HSE06 gives an O vacancy in Li₂TaNbO₆ (R3, no. 146) (crystallographic site 9b, atomic coordinates (0.05, 0.34, 0.78)) (remark: further charges may be stable) a FWHM at 300 K of the luminescence from hole capture by a centre of charge +1 of 0.65 eV.

r2SCAN with HSE06 band edges predicts that a Zr substitutional on Lu in Lu₆WO₁₂ (R3̄, no. 148) (remark: further charges may be stable) has a FWHM at 300 K of the luminescence from hole capture by a centre of charge 0 of 0.64 eV.

r2SCAN with HSE06 band edges gives Mo on Nb's site in Ba4Nb2O9 (P63/m) (remark: further charges may be stable; Its formation energy is below zero at every Fermi level, so either the crystal takes up this defect in bulk, or a competing phase that would limit it isn't listed) a FWHM at 300 K of the luminescence from hole capture by a centre of charge 0 of 0.65 eV.

r2SCAN with HSE06 band edges gives Ge on the Zn site in Zn₂Ge₂AsP₃ (C2, no. 5) a FWHM at 300 K of the luminescence from hole capture by a centre of charge +1 of 0.29 eV.

HSE06 gives Cl on O's site in R-Nb2O5 (C2/m) (site 4i at 0.15 0 0.51) (remark: further charges may be stable) a FWHM at 300 K of the luminescence from hole capture by a centre of charge 0 of 0.48 eV.

r2SCAN with HSE06 band edges predicts that interstitial Mg in rutile MgF2 (P42/mnm) (remark: further charges may be stable) has a FWHM at 300 K of the luminescence from hole capture by a centre of charge 0 of 0.89 eV.

r2SCAN with HSE06 band edges predicts that a Mg substitutional on Al in titanite-type CaAlTaO₅ has a free-to-bound emission linewidth at 300 K (electron capture in charge state 0) of 0.78 eV.

r2SCAN with HSE06 band edges predicts that interstitial As in β-Si3N4 (P63/m) (remark: further charges may be stable) has a free-to-bound emission linewidth at 300 K (electron capture in charge state +1) of 0.69 eV.

r2SCAN with HSE06 band edges predicts that Fe at an interstitial site in bixbyite Dy₂O₃ (remark: further charges may be stable) has a FWHM at 300 K of the luminescence from hole capture by a centre of charge +1 of 0.59 eV.

r2SCAN with HSE06 band edges predicts that a Tb substitutional on Ag in maricite-type AgMgVO₄ (remark: further charges may be stable) has a FWHM at 300 K of the luminescence from hole capture by a centre of charge +1 of 0.63 eV.

r2SCAN with HSE06 band edges gives a Co substitutional on Ge in chalcopyrite BeGeP₂ a free-to-bound emission linewidth at 300 K (electron capture in charge state 0) of 0.27 eV.

r2SCAN with HSE06 band edges gives a Sb substitutional on Mo in MoO₃ (Pna2₁, no. 33) a free-to-bound emission linewidth at 300 K (electron capture in charge state 0) of 0.65 eV.

r2SCAN+rVV10 with HSE06 band edges gives a F vacancy in AsSF (P2₁/m, no. 11) (remark: further charges may be stable) a free-to-bound emission linewidth at 300 K (electron capture in charge state +1) of 0.55 eV.

r2SCAN with HSE06 band edges gives O vacancy in tetragonal scheelite BiVO4 (I41/a) (remark: further charges may be stable) a FWHM at 300 K of the luminescence from hole capture by a centre of charge +1 of 0.65 eV.

r2SCAN+rVV10 with HSE06 band edges gives a Sn substitutional on In in Ba₄In₂Te₂Se₅ (P4/mbm, no. 127) a FWHM at 300 K of the luminescence from hole capture by a centre of charge 0 of 0.37 eV.

r2SCAN with HSE06 band edges predicts that S on Zn's site in 8H-ZnS (P63mc) (site 2b at 1/3 2/3 0.75) has a FWHM at 300 K of the luminescence from hole capture by a centre of charge -1 of 0.54 eV.

r2SCAN+rVV10 with HSE06 band edges predicts that an As substitutional on Se in HfSe₃ (P2₁/m, no. 11) (reduced coordinates (0.61, 0.25, 0.83), position 2e) has a FWHM at 300 K of the luminescence from hole capture by a centre of charge -1 of 0.21 eV.

r2SCAN with HSE06 band edges gives a N substitutional on O in KNa₂O(OH) (I4mm, no. 107) (position 2a, x/a = 0, y/b = 0, z/c = 0.36) a free-to-bound emission linewidth at 300 K (electron capture in charge state 0) of 0.74 eV.

r2SCAN with HSE06 band edges gives Sr on the Sc site in Sr₂BiScO₆ (P2₁/c, no. 14) (remark: further charges may be stable) a free-to-bound emission linewidth at 300 K (electron capture in charge state 0) of 0.70 eV.

r2SCAN with HSE06 band edges gives a N substitutional on O in LaSiBO₅ (P3₁, no. 144) (position 3a, x/a = 0.33, y/b = 0.14, z/c = 0.31) a free-to-bound emission linewidth at 300 K (electron capture in charge state 0) of 0.78 eV.

r2SCAN+rVV10 with HSE06 band edges predicts that a Sb substitutional on Te in zinc-blende MgTe has a free-to-bound emission linewidth at 300 K (electron capture in charge state 0) of 0.37 eV.

r2SCAN with HSE06 band edges predicts that a P substitutional on Si in Cu₂ZnSiTe₃S (Cm, no. 8) has a free-to-bound emission linewidth at 300 K (electron capture in charge state +1) of 0.25 eV.

r2SCAN with HSE06 band edges gives a S vacancy in CaCuSF (P4/nmm, no. 129) (remark: further charges may be stable) a FWHM at 300 K of the luminescence from hole capture by a centre of charge -1 of 0.47 eV.

r2SCAN with HSE06 band edges predicts that a Li substitutional on Sr in beta-Sr₂SiO₄ (P2₁/c, no. 14) (reduced coordinates (0.31, 0.16, 0.08), position 4e) (remark: further charges may be stable) has a free-to-bound emission linewidth at 300 K (electron capture in charge state 0) of 0.78 eV.